Calculated properties

We ran r2SCAN+rVV10 on the band of the symmetric N-H stretch of NH2 bonded to Hf (one mode per cell) at the reacting site after the step O-HfCl3* + NH3 → O-HfCl2(NH2)* + HCl (earlier: HfCl4 binds at O-H and loses Cl as HCl) on α-cristobalite SiO2(101) with 4.9 single silanols per nm² (1.6 nm² cell) (remark: the product may have lower forms) and found that its mean length of the stretching bonds is 1.015 Å and its Cartesian force constant between the bond's two atoms (along the bond) is 41.2 eV/Å². When the band of the symmetric N-H stretch of weakly hydrogen-bonded NH2 bonded to Al (4 modes per cell) at the reacting site before the step N-H* + Hf(NMe2)4 → N-Hf(NMe2)3* + HNMe2 on AlN(10-10) with NH2 and H coadsorbed one per site on all first-layer Al and N atoms respectively (0.9 nm² per periodic cell) is calculated with DFT-PBEsol, the mean length of the stretching bonds is 1.029 Å. We ran DFT-PBEsol on the band of the symmetric Ge-H stretch of GeH3 bonded to Si (one mode per cell) at the reacting site after the step GeH4(g) → GeH3* + H* (at the two atoms of one dimer (bare Si and bare Si)) on clean Si0.75Ge0.25(001)-2×1 (2.4 nm² per periodic cell) (remark: the product may have lower forms) and found that its mean length of the stretching bonds is 1.539 Å. We ran r2SCAN+rVV10 on the band of the O-H stretch of OH bonded to three In (one mode per cell) at the reacting site after the step O-H* + MoO2Cl2 → O-MoO2Cl* + HCl on hydroxylated bixbyite In2O3(111), with 3.4 bridging OH per nm² (1.8 nm² cell) (remark: the product may have lower forms) and found that its mean length of the stretching bonds is 0.963 Å and its Cartesian force constant between the bond's two atoms (along the bond) is 49.6 eV/Å². When the band of the O-H stretch of OH bonded to Ge (the lower in wavenumber of 2 such; one mode per cell) at the reacting site after the step O-H* + HfCl4 → O-HfCl3* + HCl on Ge(100)-(2×1), with one OH and one H on each dimer, and every OH on the same side of the row (1.3 nm² cell) is calculated with DFT-PBEsol (remark: the product may have lower forms), the mean length of the stretching bonds is 0.988 Å. When the band of the antisymmetric C-H stretch of CH3 bonded to O (6 modes per cell) at the reacting site after the step O-H* + Hf(OMe)4 → O-Hf(OMe)3* + MeOH on hydroxylated m-HfO2(-111) with 2.3 terminal and 2.3 bridging OH groups per nm² (1.3 nm² per periodic cell) is calculated with r2SCAN+rVV10 (remark: the product may have lower forms), the mean length of the stretching bonds is 1.095 Å and the Cartesian force constant between the bond's two atoms (along the bond) is 29.3 eV/Å². When the band of the Si-H stretch of SiH bonded to Ge and two Si (one mode per cell) at the reacting site before the step Si2H6(g) → Si2H5* + H* (at two bonded surface atoms (bare Ge and bare Ge)) on otherwise H-covered Si(110) (1.3 nm² cell) is calculated with rev-vdW-DF2, the mean length of the stretching bonds is 1.511 Å. We ran rev-vdW-DF2 on the band of the Si-H stretch of SiH bonded to three C (3 modes per cell) at the reacting site after the step Si-H* + SiMe3(NMe2) → Si-SiMe3* + HNMe2 on 4H-SiC(0001) with 1 ML of H atop the surface Si atoms (1.0 nm² per periodic cell) (remark: the product may have lower forms) and found that its mean length of the stretching bonds is 1.487 Å. We ran DFT-PBEsol on the band of the Si-O stretch of O bonded to three Mg and Si (one mode per cell) at the reacting site after the step O-H* + SiMe3(NMe2) → O-SiMe3* + HNMe2 on hydroxylated MgO(111), with 13.1 bridging OH per nm² (0.9 nm² per periodic cell) (remark: the product may have lower forms) and found that its mean length of the stretching bonds is 1.630 Å. When the band of the Si-N stretch of NH2 bonded to Si (mixed with the motion of the slab's own bonds; skeletal bend at Si bonded to four N; 9 modes per cell) on NH2/NH-terminated β-Si3N4(0001) (6.0 NH2 nm⁻², 6.0 NH nm⁻²) (1.5 nm² per periodic cell) is calculated with rev-vdW-DF2, the mean length of the stretching bonds is 1.741 Å. When the band of the antisymmetric Ru-O stretch of O bonded to three Ru (4 modes per cell) at the reacting site after the step O2 → O* + O* (O2 dissociates at its O-O bond) on bare ruthenium (0001) substrate (1.0 nm² per periodic cell) is calculated with r2SCAN+rVV10 (remark: the product may have lower forms), the mean length of the stretching bonds is 1.999 Å and the Cartesian force constant between the bond's two atoms (along the bond) is 9.4 eV/Å². We ran rev-vdW-DF2 on the band of the N-H stretch of NH bonded to C and two Cu (one mode per cell) at the reacting site after the step aniline → NHPh* + H* (aniline dissociates at a bond to H) on bare copper (111) substrate (0.9 nm² per periodic cell) (remark: the product may have lower forms) and found that its mean length of the stretching bonds is 1.026 Å. We ran DFT-PBEsol on the band of the O-H stretch of OH bonded to two Al (the lower in wavenumber of 2 such; 3 modes per cell) at the reacting site before the step O-H* + MoF6 → O-MoF5* + HF on α-Al2O3(0001) (hydroxylated, bridging OH: 15.3 nm⁻²) (1.4 nm² per periodic cell) and found that its mean length of the stretching bonds is 0.973 Å. We ran r2SCAN+rVV10 on the band of the S-H stretch of SH bonded to Zn (the lower in wavenumber of 2 such; one mode per cell) on zinc-blende ZnS(110), with one H2S for each top Zn, a third of them split into SH and H (1.2 nm² cell) and found that its mean length of the stretching bonds is 1.349 Å and its Cartesian force constant between the bond's two atoms (along the bond) is 23.6 eV/Å². We ran DFT-PBEsol on the band of the symmetric Si-Cl stretch of Cl bonded to Si (mixed with the Si-Si stretch of SiH bonded to two Cl and Si; one mode per cell) at the reacting site after the step SiH2Cl2(g) → SiHCl2* + H* (at the two atoms of one dimer (bare Si and bare Si)) on clean Si0.5Ge0.5(001)-2×1 (2.5 nm² cell) (remark: the product may have lower forms) and found that its mean length of the stretching bonds is 2.062 Å.